C dangling bond (three Si back bonds) near the interface of SiO$_{2}$ with the polar faces of 4H-SiC, 0.8 Å into the 4H-SiC from interface 2, the C face, (000-1), of 4H-SiC against SiO2, total charge 0, reaction: C-H → bare C + H in a nearby bond
functional: HISS + transition-state theory with a kT/h prefactor
remark: one path at one site in one model; the same calculation in HSE06 missed its lab check
base-10 logarithm of the zero-point-corrected forward rate in s⁻¹ at 125 °C: -34.7
base-10 logarithm of the zero-point-corrected forward rate in s⁻¹ at 400 °C: -15.0

near-interface N dangling bond with two N-Si back bonds in a nitrided-SiO$_{2}$/Si(001) stack, 1.9 Å into the amorphous SiO2 from interface 2, total charge 0, reaction: N-H → bare N + H in a nearby bond
functional: r2SCAN + transition-state theory with a kT/h prefactor
remark: one path at one site in one model; not checked against measurements
base-10 logarithm of the zero-point-corrected forward rate in s⁻¹ at 125 °C: -29.5
base-10 logarithm of the zero-point-corrected forward rate in s⁻¹ at 400 °C: -12.0
log10 k_−1 (k_−1 in s⁻¹, reverse step, ZPE-corrected) at 125 °C: 5.2
log10 k_−1 (k_−1 in s⁻¹, reverse step, ZPE-corrected) at 400 °C: 8.6

Si dangling bond back-bonded to two Si and one O near the interface of the HfO$_{2}$/SiO$_{2}$/Si(001) stack, 0.5 Å into the Si from interface 4, the lower (001) face of Si against SiO2, total charge 0, reaction: Si-H + HCl → Si-Cl + H2
functional: RPBE + transition-state theory with a kT/h prefactor
remark: one path at one site in one model; not checked against measurements
base-10 logarithm of the zero-point-corrected forward rate in s⁻¹ at 125 °C: 3.0
base-10 logarithm of the zero-point-corrected forward rate in s⁻¹ at 400 °C: 7.3
log10 k_−1 (k_−1 in s⁻¹, reverse step, ZPE-corrected) at 125 °C: -1.9
log10 k_−1 (k_−1 in s⁻¹, reverse step, ZPE-corrected) at 400 °C: 4.4

O vacancy near the SiO$_{2}$/Si$_{0.75}$Ge$_{0.25}$(001) interface, with Si$_{0.75}$Ge$_{0.25}$ strained to Si, 0.1 Å into the amorphous SiO2 from interface 1, total charge 0, reaction: Si-Si + H2O → Si-OH + H-Si
functional: HISS + transition-state theory with a kT/h prefactor
remark: one path at one site in one model; not checked against measurements
base-10 logarithm of the zero-point-corrected forward rate in s⁻¹ at 125 °C: -6.3
base-10 logarithm of the zero-point-corrected forward rate in s⁻¹ at 400 °C: 1.8
log10 k_−1 (k_−1 in s⁻¹, reverse step, ZPE-corrected) at 125 °C: -24.1
log10 k_−1 (k_−1 in s⁻¹, reverse step, ZPE-corrected) at 400 °C: -8.8